- InAlP2 (P-4m2) with Mg on 12.5% of the Al sites (1.4×10²¹ cm⁻³), ordered alloy, periodic array of neutral dopants, at the undoped r2SCAN lattice, no spin-orbit coupling: DFT (r2SCAN) (remark: not checked against measurements) Fermi level position below the valence band maximum of the undoped host at the same hole concentration with a jellium background 0.294 eV
- heavily doped GaSb (F-43m) with 3.12% substitution of Sb by Ge ([Ge] = 5.5×10²⁰ cm⁻³), periodically arranged neutral impurities, cell dimensions from r2SCAN+rVV10 for the undoped crystal, no spin-orbit interaction: TASK on r²SCAN geometries (remark: not checked against measurements) hole Fermi energy Ev − EF of the undoped host at equal hole density in the rigid-band approximation 0.272 eV, rigid-band density of states at the Fermi level of the undoped host at the same hole concentration 3.2e+21 per eV per cm³